First-principles data

Calculations on F on O's site next to La on Hf's site in monoclinic HfO2 [P21/c] (charge +1, spin 1/2, on the O site with 3 Hf at a mean 2.08 Å, about C1 symmetry, nucleus: Hf with 7 O at 2.01 to 2.32 Å, 2.11 Å from the atom with the most spin) with r2SCAN on HSE06 geometries yield a spin density integrated over the atom's Voronoi cell of -0.012 electrons. Calculations on Be on Si's site next to F on C's site in 4H-SiC [P63mc] (4H polytype, charge 0, spin 1/2, on the hexagonal site of Si and the quasi-cubic site of C, about C1 symmetry, nucleus: Si with 4 C at 1.88 to 1.89 Å, 2.91 Å from the atom with the most spin) with HSE (remark: this charge is never the stable one) yield a spin density integrated over the atom's Voronoi cell of 0.024 electrons, a l = 0 projected spin population in the atom's PAW sphere of 0.004 electrons, a site-projected net spin of p character (PAW sphere) of 0.004 electrons and an atomic d spin population ρd (PAW sphere) of 0.006 electrons.